compound, system, theory, remark, result
bare NiO(100), "etch step *OH + *OH → *O + H2O(g) (H2O forming from OH and a neighbouring OH; once the site has reacted with 2 HBr), 1.38 nm² cell", r2SCAN+rVV10, not checked against measurements; no Hubbard U; the initial surface may have a lower form, "ΔE_r for forming the adsorbed products, before they desorb 1.28 eV"
a-SiOCN containing 11 at.% H (Si40O40N18C10H14 cell), "reaction Si-O + CH3OH → Si-OCH3 + H-O of one molecule with one Si-O bond, for one representative 1.64 Å Si–O bond, attacked Si coordinated by 2 O and 2 C, leaving O by 2 Si, Si–O–Si angle 120°", rev-vdW-DF2 on r2SCAN+rVV10 geometries, the same calculation in r2SCAN+rVV10 missed its lab check on reaction energies; the glass is a bond-switching model; other bonds change too; the attacked bond doesn't fully break, overall reaction energy from the free gas molecule and guest-free glass to the product (negative if downhill) 1.58 eV
CH3NCH* dissociation to CH3N* + CH* on Ni2Al3(10-11)-Al, -, rev-vdW-DF2, not checked against measurements, ΔE_r (each adsorbed species calculated separately) -1.11 eV
H loss from Ta(CH3)2* to give Ta(CH2)(CH3)* and H* on the N-terminated (10-11) facet of epsilon-TaN, -, r2SCAN+rVV10//rev-vdW-DF2, this method puts whole depositions too far uphill, ΔE_r (each adsorbed species calculated separately) -0.71 eV
(111)-oriented germanium in which every top surface atom carries one H atom, "etch step (*Ge)3GeCl + Cl2(g) → (*Ge)2GeCl2 + *GeCl (Cl2 breaking the Ge-Ge back bond), computational cell spanning 1.25 nm² in the surface plane", RPBE//r2SCAN+rVV10, "not checked against measurements; a ligand bridges two atoms, which the equation doesn't show; other bonds change too", reaction energy from separated reactants to product 0.08 eV
reaction Ir(acac)(CO)2* + H* → Ir(CO)2* + Hacac* on Ir(100), "Hacac: acetylacetone (enol), acac: acetylacetonate", rev-vdW-DF2, this method puts whole depositions too far uphill, ΔE_r (each adsorbed species calculated separately) -0.46 eV
"Si(100)-(2×1), with one F on each dimer atom", "etch step (*Si)2(*SiF)SiF + Cl2(g) → (*Si)2SiClF + *SiClF (Cl2 breaking the Si-Si dimer bond), 1.18 nm² cell", r2SCAN+rVV10, not checked against measurements; the molecule's second half may instead land elsewhere or escape, reaction energy from separated reactants to product -3.81 eV
CH2CHCH(a) → CHCHCH(a) + H(a) on the Rh(100) facet, -, rev-vdW-DF2, not checked against measurements, ΔE_r (each adsorbed species calculated separately) -0.24 eV
HCHO* dissociation to HCO* + H* on C6H6/Mo(110) with 1.7 C6H6 species/nm², 1.75 nm² of surface per periodic cell, optB88-vdW//rev-vdW-DF2, not checked against measurements, ΔE_r (each adsorbed species calculated separately) -0.47 eV
hydroxylated m-ZrO2(-111) with 4.5 bridging OH per nm², "reaction O-AlMe(OiPr)* + H2O → O-Al(OH)(OiPr)* + CH4 (co-reactant's ligand exchange; following O-H* + AlMe2(OiPr) → O-AlMe(OiPr)* + CH4; the grafted Al is bonded to two O of the surface), calculated in a cell of 1.33 square nanometers", HSE06-D3(BJ)//r2SCAN+rVV10, not checked against measurements, reaction energy with reactants and products at infinite separation -1.47 eV; reaction energy from separated reactants to separated products at the most favorable site found -1.52 eV; reaction energy from isolated reactants to adsorbed products (before desorption) -1.64 eV; gaseous product desorption energy 0.17 eV
adsorbed NH3 → adsorbed NH2 + adsorbed H on Ru(10-15) bearing 1.2 adsorbed chd per nm², "1.69 nm² cell, chd: 1,3-cyclohexadiene", r2SCAN+rVV10//rev-vdW-DF2, not checked against measurements, ΔE_r (each adsorbed species calculated separately) -0.77 eV
amorphous WO3, "reaction W-O + HF → W-F + H-O of one molecule with one W-O bond, at one 1.76 Å bond picked for a low product, with the attacked W bonded to 5 O, and the leaving O to 2 W at an angle of 126° to the bond", r2SCAN on r2SCAN+rVV10 geometries, "the same calculation in r2SCAN+rVV10 missed its lab check on reaction energies; a learned potential made the glass; its cells are open ones, with large voids; the search is unsure in glasses with a metal; the molecule falls apart with no barrier", overall reaction energy from the free gas molecule and guest-free glass to the product (negative if downhill) -1.32 eV
amorphous Si-O-C network in which 9% of the atoms are C and none are H (model stoichiometry Si42C10O64), "reaction Si-C + HBr → Si-Br + H-C of one molecule with one Si-C bond, lowest value found among bonds of this type", PBE0-D3(BJ) on r2SCAN+rVV10 geometries, the same calculation in r2SCAN+rVV10 missed its lab check on reaction energies; the glass is a bond-switching model, overall reaction energy from the free gas molecule and guest-free glass to the product (negative if downhill) -2.35 eV
clean aluminum (111) surface, "reaction Ti(NMe2)3* → Ti(NMe2)2* + NMe2* (further dissociation; following Ti(NMe2)4 → Ti(NMe2)3* + NMe2*; the grafted Ti is bonded to three Al of the surface), cell cross-section 1.10 nm² parallel to the surface", rev-vdW-DF2//r2SCAN+rVV10, not checked against measurements; a structure isn't fully relaxed, "reaction energy, E(products) − E(reactants) 0.70 eV"
elementary step *SiH3N(C(CH3)(NCH(CH3)2))(CH(CH3)2) → *iPr-amd + *SiH3 on CoSi2(110) (Co/Si-terminated), "iPr-amd: N,N'-diisopropylacetamidinate", optB88-vdW//rev-vdW-DF2, "not checked against measurements; a lower, chelated state may have been missed", ΔE_r (each adsorbed species calculated separately) -1.56 eV
SiH3CH3* → CH3* + SiH3* on CH2CHCH2-precovered (3.4 nm⁻²) Co/Si-terminated CoSi(100), 1.17 nm² of surface per periodic cell, rev-vdW-DF2, "not checked against measurements; the layer rearranges into a higher form than its reference, and a lower one may exist", ΔE_r (each adsorbed species calculated separately) 0.28 eV